Computed values

Formula & Space group & Case & Method & Result \\
\hline
ordered Hf0.5Zr0.5Be2 & P6/mmm, #191 & - & DFT-PBEsol & B_0 128 GPa \\
Mg2ZnSe6 & P2_1/c, #14 & (10-1)-oriented surface & r²SCAN+rVV10 & specific surface energy 0.56 J/m^2 \\